Computed values

DFT-PBEsol run on Fe1 Mn3 Ni3 Pt1 (Pm, no. 6) finished: Ni–neighbour distance averaged over the 12 closest atoms = 2.573 Å, Mn–neighbour distance averaged over the 12 closest atoms = 2.586 Å
r2SCAN+rVV10 run on Ag2ZnI4 (Pmn21), Li substituting for Zn, 1 in 4 finished: substitution energy E_sub = -0.3 eV
HISS run on Al2 Au1 Ti1 (P4/mmm, no. 123), Zr substituting for Ti, 25% Zr doping finished: D(E) averaged from about 0.4 eV below to about 0.4 eV above EF = 0.337 states/eV per atom
DFT-r2SCAN run on In1 Ti3 (Fm3̄m, no. 225), neutral interstitial N atom, 32-atom supercell (remark: doubtful) finished: total magnetization of the cell = 20.78 μ_B
SOGGA run on Ag2 La1 Y1 (Fm3̄m, no. 225) finished: D(E) averaged from about 0.2 eV below to about 0.2 eV above EF = 0.881 states/eV per atom, mean Fermi velocity ⟨vF⟩ = 3.336 10⁵ m/s
DFT-PBEsol run on Co4 Fe1 Pt1, slab model of the (101̄0) surface, thickness of about 10 Å, with substitution of the outermost Co by Ni finished: mean nearest-neighbor separation = 2.339 Å, separation of the outermost nuclei along the surface normal = 9.046 Å, distance from a substituted site to the nearest host atom in the film = 2.232 Å
DFT-r2SCAN run on ordered Hf₂.₅Zr₀.₅Fe (Cm, no. 8) (remark: doubtful: the cells may differ in a second way, such as a distortion that only some of them made, so their differences needn't come from the stated change) finished: mean nearest-neighbor separation = 2.582 Å, β (conventional cell) = 94.06 °, Zr–neighbour distance averaged over the 2 closest atoms = 2.657 Å, Hf–neighbour distance averaged over the 2 closest atoms = 2.576 Å
DFT-PBEsol run on In2 N1 P1 (P3m1, no. 156), Zr substituting for In (site 2 of 6), sublattice concentration 1/18 (remark: doubtful) finished: substitution energy E_sub = -1.7 eV
vdW-DF2 run on ScMo2Fe9 (R-3m), neutral Sc-on-Mo antisite, 36-atom cell finished: D(E) averaged from about 0.4 eV below to about 0.4 eV above EF = 1.313 states/eV per atom, spin polarisation near the Fermi level = -3.04 %, total magnetization of the cell = 25.14 μ_B, largest on-site spin moment = 1.483 μ_B
DFT-HSE06 run on Fe6 Ge2 Si1 (P6̄2m, no. 189) finished: net magnetization = 1.6 μB per atom
r2SCAN+rVV10 run on Sr₂GeO₄ (strontium orthogermanate) (Fddd, no. 70), Si substituting for Ge, sublattice concentration 1/4 finished: calculated maximum bandgap in the neighbourhood of the Fermi energy = 4.191 eV, calculated energy gap between occupied and unoccupied states = 4.191 eV
AM05 run on In3 La3 Pt2 Rh1 (P31m, no. 157), neutral native In interstitial, 27-atom cell, μi = μi(pure element) (remark: doubtful: it includes the strain energy of another functional's geometry) finished: formation energy E_f = 1.8 eV